{"formula": "H2 on Mo(110) in the presence of preadsorbed acac (2.3 ligands/nm²)", "case": "1.75 nm² cell, acac: acetylacetonate", "xc": "RPBE//rev-vdW-DF2", "remark": "the same calculation in rev-vdW-DF2 missed its lab check on clean surfaces; it may split as it lands; the layer has a lower arrangement that the search missed; the clean surface's cell may differ in width", "ΔΔE_ads vs. clean surface (positive = weaker binding) [eV]": 0.14}
{"formula": "N2O(ads) on PF3-precovered Ru(0001) with a PF3 areal density of 2.9 × 10^14 cm⁻²", "case": "1.02 nm² cell", "xc": "optB88-vdW//rev-vdW-DF2", "remark": "the same calculation in rev-vdW-DF2 missed its lab check on clean surfaces; an adsorbed state may be short-lived", "ΔΔE_ads vs. clean surface (positive = weaker binding) [eV]": 0.05}
{"formula": "OH adsorbed on Rh(111) precovered with 1.3 (Cp) per nm²", "case": "1.57 nm² cell", "xc": "r2SCAN+rVV10//rev-vdW-DF2", "remark": "the same calculation in rev-vdW-DF2 missed its lab check on clean surfaces; the slab's lower magnetic state isn't used; the clean surface's cell may differ in width", "ΔΔE_ads vs. clean surface (positive = weaker binding) [eV]": 0.03}
{"formula": "adsorbed HCOO on Ir(211) bearing 1.6 preadsorbed 1,1,1,5,5,5-hexafluoroacetylacetonate (hfac) groups per nm²", "case": "1.82 nm² cell, hfac: hexafluoroacetylacetonate", "xc": "r2SCAN+rVV10//rev-vdW-DF2", "remark": "the same calculation in rev-vdW-DF2 missed its lab check on clean surfaces; the clean surface's cell may differ in width", "ΔΔE_ads vs. clean surface (positive = weaker binding) [eV]": -0.06}
{"formula": "adsorbed SiH2I on the mixed Co/Si-terminated (100) surface of CoSi with an ethylcyclopentadienyl (EtCp) precoverage of 1.9 per nm²", "case": "1.56 nm² cell", "xc": "RPBE//rev-vdW-DF2", "remark": "the same calculation in rev-vdW-DF2 missed its lab check on clean surfaces; the clean surface's cell may differ in width", "ΔΔE_ads vs. clean surface (positive = weaker binding) [eV]": 0.10}